{"compound": "titanium monosilicide", "space_group": "Pnma", "system": "substitutional K impurity at the Si site, rich limits set by the pure elements or spontaneous vacancies, ignoring other compounds", "method": "PBEsol on r2SCAN geometries", "remark": "not checked against measurements", "dissolution energy of K from bulk K (Ti-rich) [eV]": 5.11, "dissolution energy of K from bulk K (Si-rich) [eV]": 6.81}
{"compound": "Mo3Si", "space_group": "Pm-3n", "system": "Y on Mo's site, rich limits set by the pure elements or spontaneous vacancies, ignoring other compounds", "method": "PBEsol on r2SCAN geometries", "remark": "not checked against measurements", "dissolution energy of Y from bulk Y (Mo-rich) [eV]": 1.59, "dissolution energy of Y from bulk Y (Si-rich) [eV]": 1.10}